amorphous indium yttrium oxide with In:Y = 5:1; HSE06 (remark: a learned potential made the glass; not checked against measurements; this method's gaps are too narrow, to judge by measurements on In-Ga-Zn oxides; larger cells give narrower gaps); theoretical band gap counting localized tail states as band states 2.46 eV